{"formula": "C interstitial near the SiO2/4H-SiC(11-20) interface", "case": "0.9 Å into the 4H-SiC from interface 1, bonded to 1 C + 2 Si at charge +2, bonded to 1 C + 3 Si at charge -2", "xc": "HISS", "remark": "one site in one model; one charge is only metastable; a lower state of another sort isn't counted; the defect moves or rebonds away from this site; not converged with the cell's size; the same calculation in HSE06 missed its lab check", "transition level above valence band of 4H-SiC (0/-2) [eV]": 4.12}